Calculated properties

GAM run on ScSrPO (space group Pmc2₁), chlorine-for-oxygen substitution, 1 in 8 (remark: doubtful: it includes the strain energy of another functional's geometry) finished: substitution energy = 3.59 eV
TPSS run on SnSO (space group P2₁3) finished: median of the energy distribution of optical transitions = 3.943 eV
r2SCAN+rVV10 run on AlAg₂ (space group P4/nmm) (remark: doubtful) finished: mean density of states in a window of roughly ±0.2 eV centred on E_F = 0.288 states/eV per atom
r2SCAN+D3(BJ)-ATM run on KNaTl2O2 (space group Cm), (010) surface, 7.1 Å film finished: electron affinity (EA) = 2.13 eV
GGA-PBEsol run on In₃WTi₄ (space group P4/mmm), neutral indium vacancy (13-fold site), 32-atom cell finished: mean density of states in a window of roughly ±0.4 eV centred on E_F = 0.815 states/eV per atom
r²SCAN run on A15 Mo₃Si, iridium-for-molybdenum substitution, 1 in 24 finished: mean density of states in a window of roughly ±0.4 eV centred on E_F = 0.499 states/eV per atom
HSE12s run on MgYAl (space group P-62m), (10-10) surface, 12.6 Å film finished: vacuum work function = 3.29 eV
MACE-MPA-0 (machine-learned potential) run on Lu₄NO₃ (space group Pm3̄m) finished: cell volume per atom = 12.9 Å3/atom
HISS+SOC run on Ga4Se3S (space group C2/m) finished: calculated E_g = 2.25 eV
r²SCAN run on In₃Pt₂ (space group P3̄m1), cadmium-for-indium substitution (11-fold site), 1 in 18 finished: substitution energy = 0.22 eV
r²SCAN run on Mo₂Ti₃WC₆ (space group C2/m), neutral titanium vacancy (site 2 of 2), 36-atom cell finished: mean density of states in a window of roughly ±0.4 eV centred on E_F = 0.302 states/eV per atom
r²SCAN run on Co₄WTa (space group P3̄m1), (101̄0) face, 4.0 Å film finished: mean density of states in a window of roughly ±0.2 eV centred on E_F = 0.958 states/eV per atom, degree of spin polarisation around E_F = -28.06 %, maximum local spin moment = 1.672 Bohr magnetons
HSEsol run on Pt₃RhCa₂Si₄ (space group C222), hafnium-for-calcium substitution, 1 in 6 finished: mean density of states in a window of roughly ±0.4 eV centred on E_F = 0.279 states/eV per atom
GGA-PBEsol run on Fe₃VTa₂ (space group R3̄m), neutral vanadium-on-iron antisite defect, 24-atom cell finished: mean density of states in a window of roughly ±0.4 eV centred on E_F = 1.201 states/eV per atom, degree of spin polarisation around E_F = -6.98 %, net spin magnetic moment per cell = 7.536 Bohr magnetons, maximum local spin moment = 0.766 Bohr magnetons
TM run on CuSr₂O₃ (space group Immm), bismuth-for-strontium substitution, 1 in 10 finished: mean density of states in a window of roughly ±0.4 eV centred on E_F = 0.184 states/eV per atom
r²SCAN run on MgSc5N6 (space group C2/m) finished: a-axis lattice constant = 5.495 angstrom, cell length b = 9.514 angstrom, lattice parameter c = 5.493 angstrom, volumetric mass density = 4.088 g/cc, mean distance to the closest neighbouring atom = 2.220 angstrom, β (conventional cell) = 109.5 °
r²SCAN run on ReWSe₄ (space group Pmmn), two-dimensional (2D) nanosheet, 3 layers finished: vacuum work function = 4.27 eV
r²SCAN run on BaZrO3 (space group R-3c), Ta substituting for Zr, 1 in 6 (remark: doubtful) finished: net spin magnetic moment per cell = 0.256 Bohr magnetons, maximum local spin moment = 0.067 Bohr magnetons
GGA-PBEsol run on BiZr (space group P2₁3), neutral bismuth vacancy, 32-atom cell finished: mean density of states in a window of roughly ±0.4 eV centred on E_F = 0.631 states/eV per atom
GGA-PBEsol run on GaTi₂N MAX phase, tungsten-for-titanium substitution, 1 in 16 finished: mean density of states in a window of roughly ±0.4 eV centred on E_F = 0.431 states/eV per atom
r²SCAN run on ordered Sn₁.₅GeSi₀.₅N₄ (space group Cm) finished: calculated largest energy gap near the Fermi level = 1.126 eV, calculated energy gap between occupied and unoccupied states = 1.126 eV
SCAN+rVV10 run on Co4Pt5 (space group I4/mmm) finished: mean density of states in a window of roughly ±0.4 eV centred on E_F = 0.762 states/eV per atom, degree of spin polarisation around E_F = -45.74 %, maximum local spin moment = 2.166 Bohr magnetons
LAK run on RhSbO₄ (space group P2₁/c), titanium-for-antimony substitution, 12.5% Ti finished: calculated largest energy gap near the Fermi level = 1.085 eV, calculated energy gap between occupied and unoccupied states = 0.000 eV
HSE run on Zr2Co6B (space group Fm-3m), Ni substituting for Co, 1 in 24 (remark: doubtful: the cells may differ in a second way, such as a distortion that only some of them made, so their differences needn't come from the stated change) finished: substitution energy = -0.90 eV
GGA-PBEsol run on Hf2CSn (space group R-3m), neutral C vacancy, 28-atom cell, from the pure elements finished: ΔE_f = 3.12 eV
HSE run on Ga₃ZnY₄ (space group Imm2), (100) face, 9.9 Å film (remark: doubtful: it includes the strain energy of another functional's geometry) finished: surface energy = 1.27 J m⁻²
rVV10 run on VZrHfS₆ (space group R3), two-dimensional (2D) nanosheet, 2 layers finished: magnetic moment per atom = 0.11 μB per atom
PET-OMAD-S+D3(BJ) (machine-learned potential) run on ordered In₀.₈Al₀.₂As₀.₂Sb₀.₈ (space group Imm2), tin-for-antimony substitution (site 2 of 4), 1 in 12 finished: substitution energy = 0.64 eV
HSE run on epsilon-InAu₃, (001) face, 20.5 Å film finished: calculated E_g = 0.00 eV
LDA+SOC run on Hf₂N (space group Pnnm) finished: calculated E_g = 0.00 eV
HSE run on AlCdCuS₃ (space group Cm), (010) face, 3.8 Å film finished: calculated minimum direct band gap = 2.978 eV
rigid-ion Morse (force field) run on ZnTiO3 (space group P-1), (001) surface, 10.0 Å film finished: surface energy = 0.91 J m⁻²